Computed values

Sr₄CaO(O₂)₄ (space group I4/mmm)
functional: PBEsol, on the structure from HSE06
electronic dielectric constant calculated with PBEsol: 3.47